Calculated properties

1. bare TiN(100), H2 adsorbed on a full inhibitor layer of pivalic acid (bound by tBuCOOH → C5H9O2* + ½ H2; 3.9 per nm²), 1.78 nm² cell, gas at 10 Pa: transition-state theory on rev-vdW-DF2//r²SCAN+rVV10 (remark: r2SCAN+rVV10 missed its lab check on layers' densities and losses; the reference surface relaxed to a lower form) log10 of the equilibrium fractional coverage by the intact molecule, ignoring reactions (250 °C) -8.3
2. OH-terminated amorphous HfO2 (6.7 OH nm⁻²), tetrakis(dimethylamido)hafnium adsorbed on a full inhibitor layer of (3-aminopropyl)triethoxysilane (bound by APTES + H* → SiC7H18NO2* + C2H6O; 1.7 per nm²), less one molecule per cell,, lateral cell area 1.19 nm², under 10 Pa of gas: transition-state theory on r²SCAN+rVV10 (remark: not checked against measurements; one patch of a glass that a learned potential made; the reference layer relaxed to a lower form; with estimated vibrations) log10 of the equilibrium fractional coverage by the intact molecule, ignoring reactions (250 °C) -4.4
3. 0.25 ML O(hcp)/Ru(0001) in the (2×2) phase, MoO2Cl2 adsorbed on a full inhibitor layer of aniline (bound by aniline → C6H6N* + ½ H2; 4.0 per nm²), lateral cell area 1.76 nm², under 10 Pa of gas: transition-state theory on optB88-vdW//r²SCAN+rVV10 (remark: not checked against measurements; with estimated vibrations) log10 of the equilibrium fractional coverage by the intact molecule, ignoring reactions (400 °C) -7.6
4. clean Cu(111), tricarbonyl(trimethylenemethane)ruthenium adsorbed on a full inhibitor layer of butyl(dimethylamino)dimethylsilane (bound by SiMe2(nBu)(NMe2) → SiC8H20N* + ½ H2; 1.3 per nm²), lateral cell area 1.48 nm², under 10 Pa of gas: transition-state theory on optB88-vdW//r²SCAN+rVV10 (remark: not checked against measurements; with estimated vibrations) log10 of the equilibrium fractional coverage by the intact molecule, ignoring reactions (250 °C) -6.4
5. methylated amorphous SiO2 (a model of SiOCH), with 2.8 Si-CH3 and 1.4 OH per nm², carrying the product of O-H* + CoCp2 → O-Co(C5H5)* + CpH, H2 adsorbed, 1.45 nm² cell, gas at 10 Pa: transition-state theory on HSE06-D3(BJ)//r²SCAN+rVV10 (remark: not checked against measurements; one patch of a glass that a learned potential made; the precursor's own reaction is doubtful; the slab may have a lower form) log10 of the equilibrium fractional coverage by the intact molecule, ignoring reactions (250 °C) -13.4
6. clean W(110), tricarbonyl(cycloheptatriene)molybdenum adsorbed on a full inhibitor layer of pyridine (bound by pyridine → C5H4N* + ½ H2; 4.7 per nm²), lateral cell area 1.48 nm², under 10 Pa of gas: transition-state theory on rev-vdW-DF2//r²SCAN+rVV10 (remark: not checked against measurements; with estimated vibrations) log10 of the equilibrium fractional coverage by the intact molecule, ignoring reactions (250 °C) -9.7